Calculated properties

## HfO2/SiO2 on Si(001), Si atom (bonded to 3 O at 1.61 to 1.66 Å and 1 Si at 2.51 Å; 1.2 Å from the defect's centre; 2.4 Å into the amorphous SiO2 from the Si/SiO2 interface at the channel's upper face) at an O vacancy (charge 0; 2.2 Å into the amorphous SiO2 from the Si/SiO2 interface at the channel's upper face) in a stack
HSE06 ΔSCF results
remark: atoms' shifts narrowly missed their lab check; one small model of the interface; the frozen core made Si's shifts 12% too large in test molecules
Si 2p binding energy shift with respect to the same atom without the defect: -0.67 eV

## nitrided SiO2 on the polar faces of 4H-SiC, Si atom (bonded to 2 O at 1.65 to 1.66 Å, 1 N at 1.78 Å and 1 Si at 2.43 Å; 1.5 Å from the defect's centre; 2.4 Å into the amorphous SiO2 from the interface at the Si face (0001) of 4H-SiC) at an O vacancy (charge 0; 2.0 Å into the amorphous SiO2 from the interface at the Si face (0001) of 4H-SiC) in a stack
r2SCAN ΔSCF on HSE06 geometries results
remark: atoms' shifts narrowly missed their lab check; one small model of the interface; the frozen core made Si's shifts 12% too large in test molecules
Si 2p binding energy shift with respect to the same atom without the defect: -0.86 eV

## nitrided SiO2 on Si0.75Ge0.25(110) strained to Si, Si atom (bonded to 4 O at 1.59 to 1.62 Å; 6.0 Å into the amorphous SiO2 from the interface) in a stack
PBEsol ΔSCF on HSE06 geometries results
remark: atoms' shifts narrowly missed their lab check; one small model of the interface; the frozen core made Si's shifts 12% too large in test molecules; includes this model's interface dipole
Si 2p core-level shift with respect to the mean binding energy in the Si0.75Ge0.25 interior: 3.60 eV
initial-state contribution to the Si 2p core-level shift relative to the mean line inside the Si0.75Ge0.25: 1.22 eV
final-state contribution to the Si 2p core-level shift relative to the mean line inside the Si0.75Ge0.25: 2.38 eV

## SiO2 on Si(001) under 1.5% biaxial tension, Si atom (bonded to 1 H at 1.46 Å, 1 O at 1.64 Å and 2 Si at 2.35 to 2.36 Å; 0.7 Å into the Si from the interface) in a stack
PBEsol ΔSCF on HSE06 geometries results
remark: atoms' shifts narrowly missed their lab check; one small model of the interface; the frozen core made Si's shifts 12% too large in test molecules
Si 2p chemical shift from the average binding energy in the bulk-like region of the elemental Si: 0.80 eV
initial-state contribution to the Si 2p core-level shift relative to the mean line inside the Si: 0.20 eV
core-hole screening contribution to the Si 2p shift with respect to the average line inside the elemental silicon: 0.60 eV

## Si, complex of a N interstitial defect and a H interstitial defect, charge 0, atom: Si with 4 Si at 2.32 to 2.37 Å, 3.1 Å from the defect
PBEsol ΔSCF on r2SCAN geometries results
remark: such values missed their lab check; one k-point can split like atoms by about 0.3 eV; the frozen core may make Si's shifts 10 to 20% too large
EB(Si 2p) − EB(Si 2p, perfect crystal): -0.20 eV

## Si2N2O [Cmc21], Zn-for-Si substitution, charge -2, atom: Si with 1 O at 1.56 Å and 3 N at 1.75 Å, 3.1 Å from the defect
r2SCAN ΔSCF results
remark: such values missed their lab check; the frozen core may make Si's shifts 10 to 20% too large
EB(Si 2p) − EB(Si 2p, perfect crystal): -1.97 eV
Si 2p BE shift due to initial-state effects, relative to the perfect lattice: -1.94 eV
screening contribution to the Si 2p binding-energy shift with respect to the pristine crystal: -0.03 eV

## 4H-SiC, complex of a C monovacancy and a Si-on-C antisite, 4H polytype, charge 0, on the C site with 4 Si at 1.89 Å and the C site with 4 Si at 1.88 to 1.90 Å, atom: Si with 4 Si at 2.16 to 2.23 Å, part of the defect
PBEsol ΔSCF on r2SCAN geometries results
remark: such values missed their lab check; the frozen core may make Si's shifts 10 to 20% too large
Si 2p XPS chemical shift vs. the mean of all silicon sites in the defect-free crystal: -2.45 eV

## alpha-quartz SiO2 [P3221], Sc on Si's site, charge -1, atom: Si with 4 O at 1.58 to 1.64 Å, 3.2 Å from the defect
PBEsol ΔSCF on r2SCAN geometries results
remark: such values missed their lab check; the frozen core may make Si's shifts 10 to 20% too large
EB(Si 2p) − EB(Si 2p, perfect crystal): -1.48 eV